Simulation summary

Formula & Method & Interface distance d$_{int}$ [Å] \\
\hline
film of Nb(110) on TiO2-terminated cubic perovskite-structured SrTiO$_3$(001) & r2SCAN+rVV10 & 1.14 \\
film of TiN(001) on Hf-terminated orthorhombic perovskite-structured SrHfO$_3$(010) & r2SCAN+rVV10 & 2.12 \\
film of Nb(110) on ZrO$_2$(100) (polar orthorhombic hafnia type) & r2SCAN+rVV10 & 1.38 \\
film of Zr(0001) on antifluorite-structured Li$_2$O(111) & r2SCAN+rVV10 & 2.73 \\
film of NiAl(110) on scheelite-structured LiYF$_4$(112) & r2SCAN+rVV10 & 1.99 \\
film of NiAl(110) on Al$_2$O$_3$(100) (β-gallia type) & r2SCAN+rVV10 & 2.41 \\
CuPd(110) on ZrSiO4(100) (zircon structure) & r2SCAN+rVV10 & 1.83 \\
film of Cr(110) on rock salt-structured CaO(001) & r2SCAN+rVV10 & 2.59 \\
CuAu(101) on YF3(010) (β-YF3 structure) & r2SCAN+rVV10 & 2.61 \\
film of Al$_3$Sc(111) on Mg-terminated cubic perovskite-structured KMgF$_3$(001) & r2SCAN+rVV10 & 2.39 \\
film of Ni(111) on Pb-terminated tetragonal perovskite-structured PbTiO$_3$(100) & r2SCAN+rVV10 & 2.23 \\
film of Ag(001) on bismite-structured Bi$_2$O$_3$(010) & r2SCAN+rVV10 & 2.28 \\